First-principles data

Within optB88-vdW, GaBP₂ (P4̄m2) is found to have a mean electron effective mass of 0.26 m_e.
Within LDA, sodium hexafluorophosphate (Fm3̄m) is found to have a mean electron effective mass of 0.64 m_e.
Within PBE, a free-standing 2D crystal of MoWO₆ (uniaxial ε = +0.5% along the shortest lattice translation) is found to have a mean electron effective mass of 0.53 m_e.
Within PBEsol, pyrite-type magnesium ditelluride (+3% (111) biaxial strain, out-of-plane dimension fixed) (remark: doubtful) is found to have a mean electron effective mass of 0.51 m_e.
příbramite (copper antimony diselenide) (under biaxial strain of -1.5% in the (001) plane) was studied in r²SCAN, where its mean electron effective mass equals 0.49 m_e.
TiHfSr₂O₆ (P4/mmm) was studied in PBEsol+U (remark: doubtful), where its mean electron effective mass equals 0.70 m_e.
Within GLLB-SC, Sn3GeO4 (C2/m) (at 4.5 GPa) is found to have a mean electron effective mass of 0.33 m_e.
MoSSe (Cm) (under biaxial strain of +1.5% in the (100) plane) was studied in GFN1-xTB (tight binding) (remark: doubtful: it relaxed to a cell whose proportions differ from the given one's by over 8%), where its mean electron effective mass equals 0.83 m_e.
Au₃RbSe₂ (P3̄m1) (under biaxial strain of +3.6% in the (0001) plane) was studied in GLLB-SC, where its mean electron effective mass equals 0.36 m_e.
Within PBEsol, a free-standing 2D crystal of SnHf₂S₃Se₃ (biaxial strain ε∥ = -3%) (remark: doubtful: the gap is so narrow that the bands may be inverted) is found to have a mean electron effective mass of 0.33 m_e.
A free-standing 2D crystal of Zr₄S₅Se₃ (biaxial strain ε∥ = +0.8%) was studied in RPBE, where its mean electron effective mass equals 0.44 m_e.
GeSi3O8 (C2/m) (+2.4% biaxial strain in the (001) plane) was studied in PBEsol, where its mean electron effective mass equals 0.39 m_e.